Computed values

monoclinic zirconia, $\mathrm{Cl_{O}}$–$\mathrm{F_{i}}$ complex, charge +1, spin 1/2, on the O site with 3 Zr at a mean 2.09 Å, about C1 symmetry, nucleus: Cl with 1 O at 2.21 Å, 4 Zr at 2.47 to 2.92 Å and 1 F at 2.49 Å, part of the defect, 2.21 Å from the atom with the most spin by HSE06 hybrid DFT (remark: this charge is never the stable one; the isotropic part lacks core polarization; in a test radical the isotropic part was over 25% off the all-electron value) -> isotropic ³⁵Cl hyperfine coupling a 89.7 MHz, axial ³⁵Cl hyperfine coupling b (A∥ = a + 2b) 48.8 MHz
silicon (Si), $\mathrm{Se_{Si}}$–$\mathrm{Cl_{i}}$ complex, charge 0, spin 1/2, about Cs symmetry, nucleus: Cl with 1 Si at 2.06 Å, part of the defect, 3.03 Å from the atom with the most spin by r²SCAN on HSE06 geometries (remark: probably depends on the cell's size; sensitive to the k-mesh; rough, as it's sensitive to the k-mesh; the isotropic part lacks core polarization; in a test radical the isotropic part was over 25% off the all-electron value) -> isotropic ³⁵Cl hyperfine coupling a 10.8 MHz, axial ³⁵Cl hyperfine coupling b (A∥ = a + 2b) 1.09 MHz
4H-silicon carbide, $\mathrm{B_{C}}$–$\mathrm{Cl_{C}}$ complex, 4H polytype, charge +1, spin 1/2, on the hexagonal site of C and the quasi-cubic site of C, about Cs symmetry, nucleus: Cl with 4 Si at 2.24 to 2.49 Å, part of the defect, 2.49 Å from the atom with the most spin by DD-PBE0 on HSE06 geometries (remark: the isotropic part lacks core polarization) -> isotropic ³⁵Cl hyperfine coupling a 52.4 MHz, axial ³⁵Cl hyperfine coupling b (A∥ = a + 2b) 1.34 MHz
alpha-Al2O3 (R-3c), Cl on O's site next to Cl on O's site, charge +1, spin 1/2, about C1 symmetry, nucleus: Cl with 3 Al at 2.13 to 2.28 Å, part of the defect, 2.86 Å from the atom with the most spin by HSE06 hybrid DFT (remark: this charge is never the stable one; the isotropic part lacks core polarization; in a test radical the isotropic part was over 25% off the all-electron value) -> isotropic ³⁵Cl hyperfine coupling a 2.32 MHz, axial ³⁵Cl hyperfine coupling b (A∥ = a + 2b) 0.16 MHz